Calculated properties

| Formula | Symmetry | System | Method | Remark | Result | measured |
|---|---|---|---|---|---|---|
| NbSiC₂ | P3m1 | point defect Y_Nb (site 3 of 3), 1 out of 9 | PBEsol | - | density of states within about 0.4 eV of the Fermi level 0.349 states/eV per atom | - |
| NiAl3 | R-3m | (11-20) surface, 7.2 Å film | PBE | - | work function 4.2 eV | - |
| AgBiAsI | P3m1 | - | PBE | - | formation energy -0.1 eV per atom | - |
| Mo₂CrN₃ | P6̄m2 | - | PBEsol | - | density of states within about 0.4 eV of the Fermi level 0.649 states/eV per atom | - |
| AgInNI | C2 | - | PBE+D3(BJ) | - | volume 25 Å³ per atom | - |
| CdZn₅O₆ | P3m1 | point defect Liᵢ[0], 36-atom simulation cell | PBE | - | largest shift of a host atom 0.171 Å | - |
| cubic zinc monosulfide | - | point defect Va_S[0], Zn-rich environment, 32 atoms per supercell | MACE-MPA-0 (machine-learned potential) | - | formation energy 2.2 eV | - |
| LaIrSi₃ | I4mm | point defect Pd_Ir, 1 out of 5 | PBEsol | - | density of states within about 0.4 eV of the Fermi level 0.330 states/eV per atom | - |
| In | I4/mmm | (110) surface, 14.6 Å film | MACE-MPA-0 (machine-learned potential) | doubtful | surface energy 0.4 J/m² | In (I4/mmm): mean surface energy 0.63 J/m² (generally measured just below the melting point) |
| MoP | P3m1 | neutral Mo vacancy, 36-atom cell, P-rich | LDA | doubtful: it includes the strain energy of another functional's geometry | formation energy 1.2 eV | - |
| Al₅GaPN₅ | Cm | - | PBEsol | - | mean distance from Ga to its 3 nearest neighbours 1.961 Å; mean distance from Al to its 3 nearest neighbours 1.926 Å | - |
| NbMoS4 | P-6m2 | neutral Nb-on-Mo antisite, 24-atom cell | GFN1-xTB (tight binding) | - | density of states within about 0.4 eV of the Fermi level 0.699 states/eV per atom | - |
| TiNiSi2 | P4/mmm | neutral Ti vacancy, 32-atom cell | PBEsol | - | mean outward shift of the defect site's first shell of neighbours -0.117 Å; largest shift of a host atom 0.125 Å | - |
| cubic indium monophosphide | F4̄3m | point defect Pb_In, 1 out of 27 | RPBE | doubtful | calculated widest gap near the Fermi level 0.437 eV | undoped InP (sphalerite, F-43m): band gap 1.35 eV (at Γ) |
| L11 CuNi | R-3m | - | LDA | - | mean Fermi velocity 3.648 10⁵ m/s | - |
| gray antimony (Sb) | - | - | PBEsol | doubtful | density of states within about 0.2 eV of the Fermi level 0.073 states/eV per atom | - |